DFT results

Compound, System, Theory, Remark, Result
PdSn, "(010) surface slab, about 8 Å thick, with Pt for the outermost Pd", LDA, -, computed band gap 0.0 eV
O3-sodium chromite, -, HSE06, not the ground state, computed widest gap near the Fermi level 4.483 eV; computed gap between filled and empty levels 4.483 eV; largest spin moment on one atom 2.891 μB